Simulation summary

transition-state theory on HSE06-D3(BJ)//r2SCAN+rVV10 predicts that the etch step (*Ge)2(*GeH)Ge• + HCl(g) → (*Ge)2(*GeH)GeCl + H(g) (the dangling bond taking Cl from HCl) on Ge(100)-(2×1), with one H on each dimer atom (1.28 nm² cell) (remark: this method missed its lab check on barriers; semilocal DFT tends to lower or remove radicals' barriers) has a log10 of the rate of crossing the barrier in s⁻¹ (from the gas at 1 Torr, per free site, 25 °C) of -8.9, a log10 of the rate of crossing the barrier in s⁻¹ (from the gas at 1 Torr, per free site, 250 °C) of -3.2, a log10 of the rate of crossing the barrier in s⁻¹ (from the gas at 1 Torr, per free site, 600 °C) of 0.0, a log10 of the rate constant of crossing the barrier in s⁻¹ (from the adsorbed state, 25 °C) of -4.2, a log10 of the rate constant of crossing the barrier in s⁻¹ (from the adsorbed state, 250 °C) of 3.3 and a log10 of the rate constant of crossing the barrier in s⁻¹ (from the adsorbed state, 600 °C) of 7.3.
rev-vdW-DF2 predicts that TaF₅ adsorbed on the Al-terminated (110) face of Al₃Ta after preadsorption of 5.0 C₂H₅ species per nm² (surface cell area 1.4 nm²) (remark: the layer rearranges into a higher form than its reference, and a lower one may exist) has a net Bader charge on the adsorbate of -1.92 e, a work function change on adsorption of 0.28 eV and a highest harmonic wavenumber of the adsorbate of 593 cm-1.
DFT (r2SCAN) gives an H atom (neighbours Ga at 1.60 Å (which has 3 O), Zn at 1.93 Å (3 O); nearest O at 2.77 and 2.82 Å) at an O vacancy holding one H (charge +1; as H on metal; the missing O was bonded to 1 Ga and 3 Zn; nearest metals Ga at 1.8 Å, Zn at 2.0 Å, Zn at 2.5 Å, Zn at 2.7 Å and Ga at 3.2 Å) in a-GaZnO (Ga:Zn = 1:5) (remark: such values missed their lab check, which had only other elements; a learned potential made the glass) a quadrupole coupling C_Q of ²H of 0.068 MHz and a field-gradient asymmetry η of 0.21.
DD-PBE0 on HSE06 geometries gives the Ta_{Hf}-La_{Hf} complex in HfZrO₄ (Pc, No. 7) (polar orthorhombic phase, Hf and Zr in alternate (001) planes, charge +1, spin 1/2, about C1 symmetry, nucleus: Zr with 7 O at 2.01 to 2.33 Å, 2.1 Å from the atom with the most spin) (remark: a lower, rearranged state exists; the isotropic part lacks core polarization) an axial ⁹¹Zr hyperfine coupling b (A∥ = a + 2b) of 0.86 MHz.
transition-state theory with Eckart tunneling on ωB97M-V//ωB97X-D3(BJ) gives the oxidative addition of Si₂H₆ at the Ir centre of Ir(Me-amd)(CO)₂ in the gas phase to yield Ir(Me-amd)(SiH₃)₂(CO)₂ (Me-amd: N,N'-dimethylacetamidinate) (remark: this method missed its lab check on rates; may be far slower at low pressure) a log10 of the reaction probability per collision (100 °C, high-pressure limit) of -11.6, a log10 of the reaction probability per collision (200 °C, high-pressure limit) of -10.4, a log10 of the reaction probability per collision (300 °C, high-pressure limit) of -9.6 and a log10 of the reaction probability per collision (400 °C, high-pressure limit) of -9.0.
hybrid DFT (HSE06) gives Mn on Si's site in Si2N2O (Cmc21) (charge +1, spin 1, about C1 symmetry, nucleus: N with 1 Mn at 1.76 Å and 2 Si at 1.76 Å, 1.76 Å from the atom with the most spin, the lower in isotropic coupling's size of 2 such) an isotropic ¹⁴N hyperfine coupling a of -3.62 MHz, an axial ¹⁴N hyperfine coupling b (A∥ = a + 2b) of -2.43 MHz, a net spin on the atom (in its Voronoi cell) of 0.029 electrons, a net s spin on the atom (in its PAW sphere) of -0.003 electrons and a net p spin on the atom (in its PAW sphere) of 0.007 electrons.
DFT (r2SCAN) gives an O atom (bonded to 1 In, 2 Ga and 1 Zn; 2.73 Å from the defect) at an O vacancy (charge +2; the missing O was bonded to 1 Ga and 3 Zn; nearest metals Zn at 1.7 Å, Ga at 2.3 Å, Ga at 2.6 Å, Zn at 2.8 Å and Zn at 2.8 Å) in a-InGaZnO (In:Ga:Zn = 1:3:6) (remark: not checked against measurements; a learned potential made the glass; includes a lasting rearrangement of the glass; without the cell's charged background, about 0.2 eV higher per unit of positive charge; with the core hole its sign may differ) an initial-state O 1s binding-energy shift (relative to its element's mean in the defect-free film) of -0.33 eV and an initial-state O 1s binding-energy shift (relative to the same atom without the defect) of -0.31 eV.
r2SCAN+rVV10 predicts that the reaction NH2* → NH* + H* (decomposition of an adsorbed fragment; the group's H moves to a surface C atom that is bonded to its site) at two bonded surface atoms (C-NH2 and bare C) on diamond(110) otherwise covered with H (1.07 nm² supercell) (remark: not checked against measurements) has a reaction energy of 0.00 eV.